crystal	space group	system	method	remark	result	experimental value
ordered GaP0.5Sb0.5	R-3m	(11-20) surface, d_slab = 5.6 Å	PBE	-	DOS near EF (about ±0.2 eV) 0.582 states/eV per atom	-
CoNi3Si8	Pm-3m	Sn-on-Si substitution, 1 out of 16	revPBE	-	DOS near EF (about ±0.4 eV) 0.234 states/eV per atom	-
Sb6SSe4Te4	-	sheet	HSE06	doubtful	IP 5.50 eV	-
BiSbTe3	R3m	2D slab, 1L	PBE0@PBE	-	calculated lowest direct band-gap energy E_dir 1.942 eV	-
Ca2H2ClBr	P4mm	Se substituting for Cl, 1 in 4	PBE+D4	-	calculated largest spacing between adjacent energy levels near the Fermi level 2.615 eV; calculated highest occupied to lowest unoccupied eigenvalue gap 0.000 eV	-
W2MoS5Se	-	2D slab	HSE06@PBE	doubtful	IP 5.97 eV	-
SnSi4CGe4	Imm2	(100) surface, d_slab = 5.7 Å	LDA	-	work function φ 4.63 eV	-
TiNbMo2	Imm2	(010) surface, d_slab = 4.4 Å	r²SCAN+rVV10	doubtful: it includes the strain energy of another functional's geometry	surface energy γ 2.81 J m-2	-
Ba5Al5Pb	P-6m2	neutral missing Al atom (4-fold site), 33-atom host supercell	PBE	-	DOS near EF (about ±0.4 eV) 0.504 states/eV per atom	-
HfSSe	C2/m	sheet, 5 layers	LDA	-	hole effective mass mh* harmonically averaged over directions 0.176 m_0	-
zinc-blende SiGe	F-43m	(110) surface, 9.8 Å film, hydrogen-capped	WC	-	surface energy referenced to the bulk and molecular H2 0.279 J m-2	-
nickel germanate	I41/amd	-	LDA	-	maximum local spin moment 1.527 μB	Ni2GeO4 (cubic, Fd-3m): ordered moment = 2.2 μB (for Ni, 4.2 K)
TiCrH	Amm2	-	PBE	-	atomic volume 10.1 Å³/atom	-
ordered Ti2Sn0.5Ge0.5O6	C222	-	SevenNet-l3i5 (machine-learned potential)	doubtful: the cell and its end members may not have kept one structure	ΔH_mix relative to Ti2SnO6 (C222) and Ti2GeO6 (C222) 3.307 meV per atom	-
NbSbO5	Cmc21	-	r²SCAN	doubtful: it includes the strain energy of another functional's geometry	enthalpy of formation -2.13 eV per atom	-
SnPbS2	P4/mmm	(110) surface, 5.9 Å film	LDA	-	IP 4.58 eV	-
ordered HfS1.5Se0.5	P3m1	P-on-S substitution (site 3 of 3), 1 out of 12	r²SCAN+D3(BJ)	doubtful	substitution energy 2.81 eV	-
ZrSnGe2O8	C222	-	MACE-MPA-0 (machine-learned potential)	-	transverse elastic wave velocity in the polycrystal 3.244 km s⁻¹; Debye temperature (elastic) 463.3 K	-
In2AlAs2Sb	P3m1	Hg-on-Al substitution, 1 out of 4	WC	-	calculated highest occupied to lowest unoccupied eigenvalue gap 0.000 eV	-
RhAl3	Pm-3m	(111) surface, d_slab = 8.9 Å	WC	doubtful: it includes the strain energy of another functional's geometry	surface energy γ 0.78 J m-2	-
TiNbSi4	F222	(110) surface, d_slab = 6.2 Å	r²SCAN+SOC	-	calculated E_gap 0.00 eV	-
ordered FeZn0.5Hg0.5Sb2	P-3m1	neutral Zn-on-Hg antisite, 48-atom host supercell	PBEsol	-	DOS near EF (about ±0.4 eV) 0.801 states/eV per atom; spin polarization near the Fermi level -49.07 %; total spin magnetic moment of the cell 14.03 μB; maximum local spin moment 1.333 μB	-
HfSi2C3	Cmc21	(110) surface, d_slab = 5.0 Å	HSEsol	-	electron affinity χ 2.34 eV	-
calcium monosilicide	-	slab model of the (001) surface, around 10 angstroms thick, outermost calcium swapped out for barium	PBEsol	-	work function φ 2.18 eV	-
GeSiN2O	Cm	(010) surface, d_slab = 6.0 Å	r²SCAN+rVV10	-	IP 6.88 eV	-
RuB2	Pmmn	(100) surface, 10.0 Å film	PET-MAD-S 1.6 (machine-learned potential)	-	surface energy γ 2.91 J m-2	-
Ba3B6SnGeO16	P1	-	PBEsol	-	mean Sn–neighbor distance (4 nearest neighbors) 1.958 angstrom	-
L10 FeNi	P4/mmm	(110) surface, 7.0 Å film	PW91	-	net magnetization 1.68 μB/atom	-
hexagonal cadmium selenide	-	(10-10) surface, d_slab = 18.6 Å	PBEsol	-	electron affinity χ 4.76 eV	CdSe (P63mc): electron affinity = 4.95 eV (approximate value)
zinc-blende GaN	F-43m	(110) surface, 4.8 Å film	PBE	doubtful: it includes the strain energy of another functional's geometry	surface energy γ 1.88 J m-2	-
GeSiO4	Cmmm	Ga substituting for Si, 1 in 8	PBE	-	substitution energy 3.93 eV	-
ordered Hf0.8Zr0.2C	C2/m	(110) surface, d_slab = 6.2 Å	PBEsol	-	work function φ 3.63 eV	-